DFT results

## a-SiO<sub>2</sub> with a surface OH coverage of 4.1 per nm², reaction O-[C4H12NSi]* + HfCp(OMe)3 → O-Hf(C5H5)(OMe)2* + [C4H12NSi]OMe (HfCp(OMe)3 = (cyclopentadienyl)trimethoxohafnium) at a full inhibitor layer of bis(dimethylamino)dimethylsilane (bound by SiMe2(NMe2)2 + H* → SiC4H12N* + C2H7N; 2.1 per nm²), 1.45 nm² cell, gas at 10 Pa
transition-state theory on rev-vdW-DF2//r2SCAN+rVV10 results
remark: not checked against measurements; an unconfirmed saddle; one patch of a glass that a learned potential made; the slab has a lower form; with estimated vibrations
log k (base 10, k in s⁻¹) for the surface reaction from the adsorbed state at 250 °C: -7.9